Computed values

Crystal  Space group  Case  measured  Theory  Remark  Result
CdHg3Te4  P-43m  -  -  QSGW  -  minimum direct band gap (QSGW) 0.45 eV
Sn3Sr  R-3m  -  -  r²SCAN  -  formation enthalpy -0.39 eV/atom
Hf2SbZr  Cmcm  -  -  r²SCAN  -  magnetic moment 0.00 μB/atom
F36RuY11  P1  -  -  r2SCAN0  -  calculated electronic band gap 5.52 eV
CaPb2TeO6  R-3  -  CaPb2TeO6 (monoclinic): density 7.888 g/cm³ (X-ray density)  r2SCAN+rVV10  -  crystal density 7.95 g/cm³; E_hull (compound itself excluded from the hull) 6 meV/atom; cohesive energy per atom 4.59 eV/atom
RbY2AgS4  Cmcm  -  -  r2SCAN+rVV10  -  average volume per atom 24.3 Å^3/atom
EuGa2Te4  Cccm  -  -  r2SCAN+rVV10  -  bulk modulus 30 GPa
Er2Ga3Rh  Cm  -  -  r2SCAN+rVV10  -  crystal density 9.50 g/cm³; E_hull (compound itself excluded from the hull) 49 meV/atom; total density of states (TDOS) at E_F 0.52 per eV per atom
HfO6Ti2  C2/m  -  -  r²SCAN  -  bulk modulus 174 GPa
Co8Ge8RhTe7  P1  -  -  r²SCAN  -  crystal density 8.12 g/cm³; E_hull (compound itself excluded from the hull) 169 meV/atom; cohesive energy per atom 3.77 eV/atom
BiZn8In7Al8O32  C2/m  -  -  r2SCANh  -  calculated electronic band gap 2.86 eV
AgCuHgSnS4  I-4  -  -  r²SCAN  -  magnetic moment 0.00 μB/atom
Ge4Ni3Th3  I-43d  (110) face  -  r²SCAN  -  E_ads(O) from r2SCAN -2.39 eV; E_ads(C) from r2SCAN 2.20 eV; r²SCAN adsorption energy difference ΔE_C* − ΔE_O* 4.59 eV
Ge4Pd4Tm3  Immm  (121) face  -  r²SCAN  on (121), O next to Tm, H to Pd and Tm  E_a(H2O* dissociation, r2SCAN) 0.54 eV; r2SCAN energy of H2O fragments coadsorbed on neighboring sites -1.54 eV; E_TS(H2O dissociation, r²SCAN) -0.566 eV
CaNb3O6  Immm  -  -  HSE  -  calculated smallest direct gap 0.49 eV
Zr7O11N2  P1  -  -  HSE  -  calculated smallest direct gap 4.60 eV; calculated E_g (with SOC) 4.54 eV
NaLaAgSi3  Fmmm  -  -  r²SCAN  -  formation enthalpy -0.41 eV/atom
AuInNi  Imma  -  -  r²SCAN  -  magnetic moment 0.00 μB/atom
As4Cd2Sn  Pnma  (001) face  -  r²SCAN  -  VBM depth below vacuum 4.82 eV
CuSb3  R-3m  -  -  r2SCAN+rVV10  -  formation enthalpy 0.12 eV/atom
Ca8Nb7O32V  P1  -  -  r²SCAN  -  average volume per atom 13.9 Å^3/atom
Al15Mg8O32Ru  R-3m  -  -  r²SCAN  -  crystal density 3.76 g/cm³; E_hull (compound itself excluded from the hull) 14 meV/atom; cohesive energy per atom 6.08 eV/atom
monoclinic hafnium molybdate  C2/c  -  -  DD-r2SCANH with spin-orbit coupling  -  lowest direct band-to-band transition energy minus band gap in DD-r2SCANH 0.07 eV
Pr2NBr2Cl  Ibam  interstitial H  -  r2SCAN+rVV10, against HSE06's band edges  4f levels left out  energy separation between the deepest defect level and the nearest band edge 1.16 eV; donor energy level below the bottom of the conduction band 1.16 eV; defect acceptor level above the valence band edge 2.92 eV; formation energy of interstitial H⁺ with the Fermi level at the valence band maximum -1.35 eV
HfO2  Pbcn  (010) surface  HfO2 (phase not stated): electron affinity 2.5 eV  r²SCAN  -  semilocal ionization energy 7.63 eV; electron affinity χ from a semilocal functional 2.33 eV
AsHgLiO4  Cmcm  -  -  HSE  -  calculated smallest direct gap 3.37 eV
Ba3W2O9  R-3c  -  -  G₀W₀@r2SCAN  -  calculated difference between the direct and fundamental G0W0 band gaps without excitonic effects 0.04 eV
NO2PrZr  P21/c  -  -  derived from a search for surface states (r2SCAN)  may differ on a face or cut of like energy; 4f levels left out  surface band gap as a percentage of the bulk gap at the semi-local level 98 %
CoIn3  P42/mnm  -  -  r²SCAN  -  magnetic moment 0.00 μB/atom
Ga2SnTe  I-42d  (112) face  -  r2SCAN+rVV10  -  surface energy γ 0.70 J/m²
Bi7O18Ta3  P1  -  -  DD-r2SCANH with spin-orbit coupling  -  lowest direct band-to-band transition energy minus band gap in DD-r2SCANH 0.14 eV
Nb7O32RuSi8  I-42m  -  -  GGA-PBEsol  -  crystal density 4.86 g/cm³; E_hull (compound itself excluded from the hull) 211 meV/atom; total density of states (TDOS) at E_F 0.16 per eV per atom